First-principles data

LaAg4In (No. 65) by r²SCAN+SOC -> ΔEf -0.27 eV per atom
Cu2Fe2Te3S (C2) by HSE06 (remark: not the ground state) -> total magnetic moment per atom 0.75 μ_B/atom
AlPdAu6 (No. 139), at the lattice parameters of MgPdAu6 by TM -> calculated energy band gap 0.00 eV
CaCo2Si2 (No. 139) by LDA -> density of states N(E) averaged over approximately EF ± 0.2 eV 0.448 states/eV per atom
ScNi5 (F-43m), +0.8% biaxial strain in the (111) plane by r2SCAN -> length of lattice vector a 6.633 Å, crystal density 7.704 g/cm³, ⟨dNN⟩ 2.455 Å, minimum distance from Sc to its nearest neighbors 2.742 Å, longest center-to-vertex distance in the Sc coordination polyhedron 2.880 Å, out-of-plane strain normal to (111) -0.613 %
Ca3Cd2Cu2As4 (No. 164), at the lattice parameters of Ca3Mg2Cu2As4 by r2SCAN -> ⟨dNN⟩ 2.676 Å, ⟨d⟩ from the Cd site to its 7 NNs 2.866 Å
Ta3NbCr8 (No. 115) by r2SCAN -> density of states N(E) averaged over approximately EF ± 0.4 eV 0.969 states/eV per atom, ω_max(Γ) of the simulation cell 415.0 cm^-1, mixing energy relative to TaCr2 and NbCr2 in the Fd-3m structure -0.057 meV/atom
Ce2CuO4 (No. 64) by r2SCAN -> total magnetic moment per atom 0.22 μ_B/atom